- WC-type NbN in P-6m2, (11-20) surface, 8.8 Å film: DFT-PBEsol surface energy 3.2 J/m²
- Mg2Cl3Br (11-20) surface in P-6m2, 10.8 Å thick layer: PET-OMAD-S (machine-learned potential) surface energy 0.1 J/m²
- NiAgIn3 (11-20) surface in P3m1, 9.3 Å thick layer: DFT-PBE surface energy 0.6 J/m²
- TiFeSb4 (100) surface in I422, 13.3 Å thick layer: DFT-PBE surface energy 0.6 J/m²
- FeNiB2 (010) surface in P21/m, 10.6 Å thick layer: DFT (r2SCAN) (remark: doubtful: it includes the strain energy of another functional's geometry) surface energy 3.1 J/m²
- Fe2CoNi3 (100) surface in C2, 6.1 Å thick layer: DFT-PBE surface energy 2.0 J/m²
- Ta2NbC3 (100) surface in C2/m, 13.3 Å thick layer: PW91 (remark: doubtful: it includes the strain energy of another functional's geometry) surface energy 1.5 J/m²
- galena (lead sulfide) in Fm-3m, (110) face, 12.5 Å thick layer: DFT-PBEsol surface energy 0.4 J/m²
- RhCo (100) surface in C2/m, 16.6 Å thick layer: MACE-MPA-0 (machine-learned potential) surface energy 2.0 J/m²
- NiAs-type PtSb (11-20) surface, 4.2 Å thick layer: DFT-PBE surface energy 0.4 J/m²
- Zn5S3Se2 (11-20) surface in R3m, 7.9 Å thick layer: PET-MAD-S 1.6 (machine-learned potential) surface energy 0.5 J/m²
- Ru2CuAl6 in C2/m, (100) surface, 16.7 Å film: PET-MAD-S 1.6 (machine-learned potential) surface energy 1.6 J/m²
- Cd3ZnS2Se2 (11-20) surface in R3m, 4.1 Å thick layer: PET-OMat-S (machine-learned potential) surface energy 0.2 J/m²
- ScGa3C3 (11-20) surface in P-6m2, 6.9 Å thick layer: DFT (r2SCAN) surface energy 0.2 J/m²
- hexagonal yttrium oxide (11-20) surface in P-3m1, 7.3 Å thick layer: DFT-PBEsol surface energy 1.5 J/m² [experiment: Y2O3 (cubic, Ia-3): mean surface energy 1.66 J/m² (surface enthalpy)]
- hcp rhodium (0001) surface in P63/mmc, 6.6 Å thick layer: PET-MAD-S 1.6 (machine-learned potential) surface energy 2.4 J/m²
- LiAsSe2 (110) surface in C2/m, 5.4 Å thick layer: PBE+D4 (remark: doubtful: it includes the strain energy of another functional's geometry) surface energy 0.3 J/m²
- HfSnO4 in P2/c, (001) surface, 10.6 Å film: PBE+rVV10L (remark: doubtful: it includes the strain energy of another functional's geometry) surface energy 1.4 J/m²
- PtSeTe (11-20) surface in P3m1, 3.9 Å thick layer: DFT-PBE (remark: doubtful: it includes the strain energy of another functional's geometry) surface energy 0.6 J/m²
- CoNi (11-20) surface in P-6m2, 4.9 Å thick layer: PET-OMat-S (machine-learned potential) surface energy 2.5 J/m²
- ilmenite TiFeO3 in R-3, (0001) surface, 9.2 Å film: DFT (r2SCAN) surface energy 0.7 J/m²
- FeB-type YNi (010) surface, 6.1 Å thick layer: PET-MAD-S 1.6 (machine-learned potential) surface energy 1.4 J/m²
- In2GaAlAs4 (010) surface in Cm, 10.4 Å thick layer: DFT-PBEsol surface energy 0.6 J/m²
- Cu2Sb-type MnAlGe in P4/nmm, (100) surface, 7.7 Å film: DFT-PBEsol surface energy 1.7 J/m²
- In2Al3P5 in Imm2, (100) surface, 8.0 Å film: PET-OMat-S (machine-learned potential) surface energy 0.7 J/m²
- Cd2Be2S3Te in P3m1, (11-20) surface, 5.9 Å film: DFT-PBE surface energy 0.0 J/m²
- molybdenum tetraboride (110) surface in Immm, 7.6 Å thick layer: DFT-PBE surface energy 2.0 J/m²
- ZrTi3N4 in C2/m, (010) surface, 7.7 Å film: DFT-PBEsol (remark: doubtful: it includes the strain energy of another functional's geometry) surface energy 2.9 J/m²
- La2SO6 (001) surface in C2/c, 4.0 Å thick layer: PET-OMAD-S (machine-learned potential) surface energy 0.5 J/m²
- Mg2ZnSTe2 in P3m1, (11-20) surface, 4.3 Å film: PET-OMAD-S (machine-learned potential) surface energy 0.2 J/m²
- AlBN2 (010) surface in Cm, 4.0 Å thick layer: PET-MAD-S 1.6 (machine-learned potential) surface energy 2.8 J/m²
- TiAl3-type VPt3 (100) surface, 5.8 Å thick layer: MEAM (force field) surface energy 2.6 J/m²